Simulation summary

compound	symmetry	case	method	remark	result
CsCl-type AlPd	-	+0.8% [110] uniaxial strain	PET-OMAD-S (machine-learned potential)	-	volume 14.1 Å^3/atom
tetragonal TiVO4	I-4m2, #119	+3.6% (001) biaxial strain, out-of-plane dimension fixed	PW91	-	magnetic moment 0.17 μB/atom
trigonal RuCo2Si6	P-3m1, #164	under biaxial strain of -1% in the (11-20) plane	r2SCAN meta-GGA	-	mean density of states in a window of roughly ±0.2 eV centred on E_F 0.323 states/eV per atom; direction-averaged in-plane stress σ_ip (positive for tension) -2.860 GPa
orthorhombic Fe3Co4Pd5	Pmmm, #47	at the lattice parameters of Fe3Co4Ni5	DFT (PBE)	-	calculated band gap 0.00 eV
monoclinic ZrGeSiS6	P2, #3	-	DFT-LDA	-	calculated band gap 1.27 eV
GaAlNSb	Pmm2	-	DFT (PBEsol)	-	volume 18.3 Å^3/atom
tetragonal CsTlF2	P4/mmm, #123	at the lattice parameters of CsKF2	HSEsol	-	calculated direct gap E_g,dir 4.399 eV
h-BN	-	under biaxial strain of +2% in the (0001) plane	optB88-vdW	-	electron band mass 0.52 m₀
cubic ordered AlSb0.25P0.75	P-43m, #215	-	r2SCAN meta-GGA	-	Hill shear modulus 45.47 GPa; polycrystalline Young's modulus (Hill) 114.5 GPa; second-order elastic constant C11 121.2 GPa; second-order elastic constant C12 58.25 GPa; second-order elastic constant C44 58.21 GPa
trigonal MoSSe	P-3m1, #164	-	GFN1-xTB (tight binding)	doubtful: it relaxed to a cell whose proportions differ from the given one's by over 8%	volume 19.0 Å^3/atom
AuLiAl4	Cccm	-	DFT (PBEsol)	-	volume 16.1 Å^3/atom
trigonal ZrSSe	P3m1, #156	-	GW (G0W0@PBE)	-	calculated direct gap E_g,dir 2.033 eV
orthorhombic VIrSi	Pnma, #62	-	DFT (PBE)	-	a-axis lattice constant 6.188 Å; lattice parameter b 3.774 Å; c 7.142 Å
tetragonal Ir2Cu	I4/mcm, #140	-	DFT (PBE)	-	mean density of states in a window of roughly ±0.2 eV centred on E_F 1.401 states/eV per atom
Ga4Te2SeS	P3m1	-	PET-OMat-S+D3(BJ) (machine-learned potential)	-	E_f -0.42 eV per atom
monoclinic MgSn3Zn2O6	Pm, #6	-	revPBE+D3(BJ)	-	calculated direct gap E_g,dir 1.606 eV